DFT results

[r2SCAN on HSE06 geometries] monoclinic ZrO₂, zirconium-site vacancy, charge -3, spin 1/2, about C1 symmetry, nucleus: Zr with 7 O at 1.92 to 2.32 Å, 2.12 Å from the atom with the most spin (remark: this charge is never the stable one; the isotropic part is numerically unsure by about 3 MHz; the isotropic part lacks core polarization; in a test radical the isotropic part was over 25% off the all-electron value): ⁹¹Zr isotropic hyperfine coupling constant = 9.65 MHz